crystal, symmetry, system, method, result
AgHg2InSe4, I-42m, temperature: 300, Boltzmann equation in r2SCAN+rVV10, r2SCAN+vdW average phonon linewidth-to-frequency ratio at room temperature 9.7 %
HgIn4Te3, C2/m, temperature: 300, Boltzmann equation in r2SCAN+rVV10, r2SCAN+vdW average phonon linewidth-to-frequency ratio at room temperature 11.9 %
BiIn3Te2, P-3m1, temperature: 300, Boltzmann equation in r2SCAN+rVV10, r2SCAN+vdW average phonon linewidth-to-frequency ratio at room temperature 3.5 %
InSiS3, R-3, temperature: 300, Boltzmann equation in r2SCAN+rVV10, r2SCAN+vdW average phonon linewidth-to-frequency ratio at room temperature 1.7 %; coherence fraction κC/(κP + κC) at room temperature from r2SCAN BTE calculations 2.78 %